First-principles data

With DFT (r2SCAN), we obtain for NdTeF [P4/nmm] an effective mass of electrons in the (001) plane of 0.28 m_e and an electron effective mass along [001] of 1.1 m_e.